{"formula": "RuCo₃Si₄", "sg": "R3", "case": "sheared by +3% between the [0001] and [11̄00] axes", "xc": "GGA-PBEsol", "DOS near EF (about ±0.2 eV) [states/eV per atom]": 0.602, "spin polarisation of the electronic states near the Fermi level [%]": -35.12, "maximum atom-resolved spin moment [Bohr magnetons]": 0.247, "energy relative to the unstrained structure [meV atom⁻¹]": 3.481, "shear stress τ [GPa]": 3.323}
{"formula": "TaRuIrCo", "sg": "Pmmm", "xc": "DFT-LDA", "DOS near EF (about ±0.2 eV) [states/eV per atom]": 0.854, "Fermi-surface average of vF [10⁵ m/s]": 4.001}
{"formula": "SiSn", "sg": "I4̄m2", "xc": "GGA-PBEsol", "DOS near EF (about ±0.2 eV) [states/eV per atom]": 0.390, "Fermi-surface average of vF [10⁵ m/s]": 12.69}
{"formula": "NbWSe₄", "case": "ultrathin sheet", "xc": "GFN1-xTB (tight binding)", "DOS near EF (about ±0.2 eV) [states/eV per atom]": 0.679}
{"formula": "Th₂Pd", "sg": "I4/mcm", "xc": "r2SCAN+rVV10", "DOS near EF (about ±0.2 eV) [states/eV per atom]": 0.984}
{"formula": "PtCu", "sg": "R-3m", "xc": "GGA-PBE", "DOS near EF (about ±0.2 eV) [states/eV per atom]": 0.563, "Fermi-surface average of vF [10⁵ m/s]": 6.017, "direction-averaged ωp [eV]": 6.762, "bare in-plane plasma frequency ωp,ab [eV]": 7.356, "ωp ∥ c [eV]": 5.383, "directionally averaged resistivity–mean free path product [10⁻¹⁶ Ω m²]": 8.244}
{"formula": "HfNi3Si3Ge", "sg": "Pm", "xc": "GGA-PBE", "DOS near EF (about ±0.2 eV) [states/eV per atom]": 0.402}
{"formula": "WAl", "sg": "P6̄m2", "xc": "GGA-PBE", "DOS near EF (about ±0.2 eV) [states/eV per atom]": 0.619, "Fermi-surface average of vF [10⁵ m/s]": 6.176}
{"formula": "rock-salt lanthanum monophosphide", "xc": "revPBE", "remark": "doubtful", "DOS near EF (about ±0.2 eV) [states/eV per atom]": 0.073}
{"formula": "CoAg", "sg": "P63/mmc", "case": "on the lattice of CoPd", "xc": "r2SCAN meta-GGA", "DOS near EF (about ±0.2 eV) [states/eV per atom]": 0.546, "Fermi-surface average of vF [10⁵ m/s]": 5.290, "spin polarisation of the electronic states near the Fermi level [%]": -52.51, "maximum atom-resolved spin moment [Bohr magnetons]": 1.952}
{"formula": "ZrWC", "sg": "P3m1", "case": "ε_biax = -0.75% in the (112̄0) plane", "xc": "r2SCAN meta-GGA", "DOS near EF (about ±0.2 eV) [states/eV per atom]": 0.336, "Fermi-surface average of vF [10⁵ m/s]": 2.289, "energy relative to the unstrained structure [meV atom⁻¹]": 2.448, "mean in-plane stress (negative in compression) [GPa]": -3.510}
{"formula": "TiNb2TaSi4", "sg": "Pmm2", "case": "-1% uniaxial strain along [100]", "xc": "GGA-PBE", "DOS near EF (about ±0.2 eV) [states/eV per atom]": 0.441}
{"formula": "HfSnTe₄", "sg": "P3m1", "xc": "r2SCAN meta-GGA", "DOS near EF (about ±0.2 eV) [states/eV per atom]": 0.271}
{"formula": "VZrTi₂N₄", "sg": "C2/m", "xc": "DFT-LDA", "DOS near EF (about ±0.2 eV) [states/eV per atom]": 0.458, "spin polarisation of the electronic states near the Fermi level [%]": -3.45, "maximum atom-resolved spin moment [Bohr magnetons]": 0.666}
{"formula": "MnCo", "sg": "P6̄m2", "case": "uniaxial strain ∥ [0001]: +3%", "xc": "TPSS", "DOS near EF (about ±0.2 eV) [states/eV per atom]": 1.382, "Fermi-surface average of vF [10⁵ m/s]": 3.127}
{"formula": "NiAs-type platinum monobismuthide", "xc": "GGA-PBE", "DOS near EF (about ±0.2 eV) [states/eV per atom]": 0.481, "Fermi-surface average of vF [10⁵ m/s]": 8.660}